Calculations on a free-standing (101) slab of polar orthorhombic (Pca21) ZrO2 with 8 cation layers (polar axis along c, uptake of 1 HCl per face per 37 Å² cell, face polarity as cut) with r2SCAN+rVV10 (remark: not checked against measurements; the film left that phase as it relaxed, and what it became depends on the search) yield a mean bond length in cation layer 7 (counted from the polarization's positive face) of 2.121 Å and a mean bond length in cation layer 8 (counted from the polarization's positive face) of 2.123 Å.
With r2SCAN+rVV10, we obtain for a free-standing (111) slab of polar orthorhombic (Pca21) Hf0.5Zr0.5O2 with 8 cation layers (polar axis along c, alternating Hf and Zr planes, clean surfaces) (remark: not checked against measurements) a mean bond length in cation layer 7 (counted from the polarization's positive face) of 2.132 Å and a mean bond length in cation layer 8 (counted from the polarization's positive face) of 2.115 Å.
Calculations on a free-standing (011) slab of polar orthorhombic (Pca21) HfO2 with 8 cation layers (bare surfaces, in-plane lattice vectors optimized, as-cleaved areas, polar c-axis, faces assigned from the as-cleaved polarization) with r2SCAN+rVV10 (remark: not checked against measurements; the film left that phase as it relaxed, and what it became depends on the search) yield a mean bond length in cation layer 7 (counted from the polarization's positive face) of 2.128 Å and a mean bond length in cation layer 8 (counted from the polarization's positive face) of 2.100 Å.